Computed values

crystal & symmetry & case & method & result \\
\hline
Rh3Ag4 & I4/mmm & - & DFT-r2SCAN & N(E) within ~0.4 eV of E$_F$ 0.794 states/eV per atom; degree of spin polarisation around E$_F$ -18.89 %; largest atomic spin magnetic moment 0.811 μ_B \\
PrRu2Ge2 & I4/mmm & neutral Pr vacancy, 25-atom cell & DFT-PBEsol & N(E) within ~0.4 eV of E$_F$ 1.375 states/eV per atom; degree of spin polarisation around E$_F$ 59.87 %; net spin magnetic moment per cell 8.212 μ_B; largest atomic spin magnetic moment 2.034 μ_B \\